{"formula": "BaSrMgSe3", "sg": "Pnma", "xc": "r2SCAN+rVV10", "electron effective mass [m_e]": 0.49}
{"formula": "β-calcium digermanide", "xc": "r²SCAN", "absorption of a small sphere in water (400 to 700 nm) [μm²/μm³]": 7.5, "absorption of a small sphere in water (700 to 1350 nm) [μm²/μm³]": 1.6}
{"formula": "nickel indium antimonide (Ni4InSb)", "sg": "Cmcm", "xc": "HSE", "computed band gap [eV]": 0.00}
{"formula": "hafnium nickel boride (HfNi4B4)", "sg": "P42/nmc", "xc": "r²SCAN", "unscreened plasma energy of free electrons [eV]": 4.11, "least unscreened plasma energy over polarisations [eV]": 3.73, "lowest plasmon [eV]": 20.95, "sunlight absorbed by an opaque piece [%]": 43, "daylight through a 10 nm film [%]": 26, "width of hyperbolic range [eV]": 0.00}
{"formula": "RbCrP2Se2S5", "sg": "C2", "xc": "r2SCAN+rVV10", "electron density of states mass [m_e]": 6.9, "effective density of conduction states at 300 K [per cm³]": 4.6e+20, "distance to the next conduction band of its spin [eV]": 0.00, "hole mass [m_e]": 1.8, "hole density of states mass [m_e]": 4.8, "effective density of valence states at 300 K [per cm³]": 2.6e+20}
{"formula": "Zr-Cr-Fe compound Zr2CrFe3", "sg": "P63/mmc", "xc": "r²SCAN", "reflectance (450 nm) [%]": 57, "reflectance (550 nm) [%]": 57, "reflectance (633 nm) [%]": 60, "reflectance (650 nm) [%]": 61}
{"formula": "Ag-Zn-Ga compound Ag2Zn6Ga3", "sg": "P-1", "xc": "r²SCAN", "plasma frequency [eV]": 6.99, "rms Fermi velocity [×10⁵ m/s]": 10.9, "resistivity times mean free path [×10⁻¹⁶ Ω m²]": 11.7, "lowest plasma frequency [eV]": 6.00, "highest plasma frequency [eV]": 7.61, "resistivity times mean free path along best axis [×10⁻¹⁶ Ω m²]": 9.58}
{"formula": "LiTa2SbO8", "sg": "Cmmm", "xc": "HSE", "computed least direct gap [eV]": 4.07, "computed band gap with spin-orbit coupling [eV]": 4.08, "computed least direct gap with spin-orbit coupling [eV]": 4.08}
{"formula": "rubidium protactinium plutonium telluride (Rb2Pa2PuTe6)", "sg": "C2/m", "xc": "r2SCAN+rVV10", "sizes of spin moments (with spin-orbit coupling, Pa) [μB]": 1.10, "sizes of spin moments (with spin-orbit coupling, Pu) [μB]": 5.05, "net spin moment (with spin-orbit coupling) [μB per formula unit]": 7.68}
{"formula": "Zr-Rh-Zn compound ZrRhZn", "sg": "P-62m", "xc": "r²SCAN", "field gradient Vzz (Zr) [×10²¹ V/m²]": -3.11, "field gradient's asymmetry (Zr)": 0.81, "quadrupole coupling size (Zr) [MHz]": 13.2, "highest NQR line (Zr) [MHz]": 3.61, "field gradient Vzz (Zn) [×10²¹ V/m²]": 2.53, "field gradient's asymmetry (Zn)": 0.02}
{"formula": "Mg9V10O24", "sg": "P-1", "xc": "r2SCAN+U", "shear modulus [GPa]": 75.0, "Young's modulus [GPa]": 196, "Poisson ratio": 0.31, "density [g/cm³]": 4.07, "hydrostatic bulk modulus [GPa]": 170, "universal anisotropy index": 0.64}
{"formula": "PmHBr2", "sg": "R3m", "xc": "r2SCAN+rVV10", "hole mass (in the ab plane) [m_e]": 1.4, "hole mass (along c) [m_e]": 1.1}
{"formula": "Ag2Mg2AsO6", "sg": "C2/m", "xc": "r²SCAN", "states at the Fermi level per eV per atom of its element (Ag 4d)": 0.47, "states at the Fermi level per eV per atom of its element (As 4s)": 0.001, "states at the Fermi level per eV per atom of its element (As 4p)": 0.005, "states at the Fermi level per eV per atom of its element (O 2p)": 0.23}
{"formula": "potassium technetium chloride (KTcCl3)", "sg": "C2/c", "xc": "r2SCAN+rVV10", "quadrupole coupling size (Tc) [MHz]": 119, "highest NQR line (Tc) [MHz]": 19.8}
{"formula": "K2TiSb2S6", "sg": "C2/m", "xc": "r2SCAN + spin-orbit coupling", "r2SCAN gap with the coupling [eV]": 0.70}
{"formula": "Zr-Pt-Bi compound Zr6PtBi", "sg": "Pm-3", "xc": "r²SCAN", "electrons per atom (filled shells, Bi 6p)": 3.5, "band centre from the Fermi level (filled shells, Bi 6p) [eV]": -3.85}